With hybrid DFT (HSE06), we obtain for Sc substituting for In in Ti2InN (space group P63/mmc) (1 in 8) a density of electronic states g(E) within roughly 0.4 eV on either side of the Fermi level of 0.424 states/eV per atom.
With PBEsol+U, we obtain for Hf substituting for Co in delafossite PdCoO2 (space group R-3m) (1 in 7) a density of electronic states g(E) within roughly 0.4 eV on either side of the Fermi level of 0.339 states/eV per atom.
Calculations on a manganese-on-nickel substitution (Mn$_{\mathrm{Ni}}$) (next to 3 Ni, 6 Ru and 5 Si) in NiRuSi (space group P3m1) (1 in 12) with DFT (PBEsol) yield a density of electronic states g(E) within roughly 0.4 eV on either side of the Fermi level of 0.647 states/eV per atom, a DOS spin polarization near E$_F$ of -3.19 %, a net μ$_{spin}$ per cell of 1.118 μB and a largest on-site spin moment of 1.092 μB.
Calculations on a neutral oxygen vacancy (V$_{\mathrm{O}}$) in OTi$_3$Zn (space group Cmcm) (30-atom cell) with HISS yield a density of electronic states g(E) within roughly 0.4 eV on either side of the Fermi level of 0.448 states/eV per atom.
With DFT (r2SCAN), we obtain for CaFe$_4$O$_{12}$Sr$_3$ (space group Amm2) a density of electronic states g(E) within roughly 0.4 eV on either side of the Fermi level of 0.168 states/eV per atom, a DOS spin polarization near E$_F$ of -7.51 % and a largest on-site spin moment of 3.253 μB.
Calculations on As$_4$Cu$_2$Fe$_2$Sr$_3$ (space group P$\bar{3}$m1) with BEEF-vdW yield a density of electronic states g(E) within roughly 0.4 eV on either side of the Fermi level of 0.501 states/eV per atom, a DOS spin polarization near E$_F$ of -30.41 % and a largest on-site spin moment of 2.732 μB.
Calculations on Pt$_9$Sn$_2$Zn (space group P4/mmm) with DFT (r2SCAN) yield a density of electronic states g(E) within roughly 0.4 eV on either side of the Fermi level of 0.529 states/eV per atom.
With DFT (r2SCAN), we obtain for neutral antisite phosphorus on the ruthenium sublattice (P$_{\mathrm{Ru}}$) (11-fold site) in P$_4$Ru$_6$Y (space group P$\bar{6}$m2) (33-atom cell) a density of electronic states g(E) within roughly 0.4 eV on either side of the Fermi level of 0.372 states/eV per atom.